First-principles data

Formula & Space group & System & Method & Remark & Result & expt. \\
\hline
hexagonal GaTe & P63/mmc & Zn substituting for Ga, 1 in 16 & LDA & doubtful & substitution energy 0.39 eV & - \\
cubic aluminum nitride (110) surface & F$\bar{4}$3m, #216 & 9.3 Å film & PBE & - & electron affinity 2.95 eV & AlN (wurtzite, P63mc): electron affinity 1.9 eV (298 K) \\